First-principles data

| Formula | Symmetry | System | Theory | Result |
|---|---|---|---|---|
| Ag4Zn2TiGeS8 | C2 | on the lattice of Ag4Zn2TiGeSe8 | PBEsol | theoretical minimum direct band gap 1.052 eV |
| Sc8Ge4N | R-3m | at 5 GPa | PBEsol | cell parameter a 6.436 Å; cell parameter along the c axis 19.77 Å; volumetric mass density 4.665 g/cm^3; mean nearest-neighbor separation 2.440 Å |